Simulation summary

Sc5Sb4S (space group I4/mmm); r2SCAN+rVV10; elastic shear modulus 45 GPa; modulus of elasticity in tension 114 GPa
Zr2V3Si4 (space group Pnma), (031) surface; r2SCAN meta-GGA; surface energy σ 2.30 J/m^2
xenotime-type AsO$_{4}$Sc; r2SCAN meta-GGA; magnetization M 0.00 μB per atom
trigonal Ga$_{2}$NiTe$_{4}$ (space group P-3m1); r2SCAN+rVV10; magnetization M 0.00 μB per atom
monoclinic Al$_{2}$H$_{4}$O$_{9}$Si$_{2}$ (space group Cc); the RPA on parting layers (on PBEsol's orbitals, with r2SCAN+D4's spacing and relaxation); RPA exfoliation energy 25.3 meV/Å^2
orthorhombic B$_{2}$CoSc (space group Pnma); r2SCAN meta-GGA; incompressibility 202 GPa
wurtzite-stannite Cu$_{2}$MgSe$_{4}$Si, compare: mixture; LDA against the same mixture relaxed again; LDA energy relative to the mixture of competing phases 22 meV atom⁻¹
tetragonal In$_{2}$PdSc (space group I4/mmm); r2SCAN meta-GGA; elastic shear modulus 28 GPa; modulus of elasticity in tension 75 GPa
(01-15)-oriented rhombohedral InTa$_{2}$Ti$_{2}$ surface (space group R-3m); r2SCAN meta-GGA; surface energy σ 1.92 J/m^2
orthorhombic Ag$_{7}$Cr$_{8}$Hf$_{8}$LiS$_{32}$ (space group Fmm2); r2SCAN meta-GGA; incompressibility 79 GPa
rhombohedral C$_{32}$FHf$_{16}$Ti$_{16}$ (space group R3m), non-spin-polarized; r2SCAN meta-GGA; formation energy per atom -0.94 eV per atom
BiSe2 (space group C2/m); r2SCAN+D4; D$_{calc}$ 7.21 g/cc; formation energy ΔE$_{cp}$ relative to the most competing phases 17 meV atom⁻¹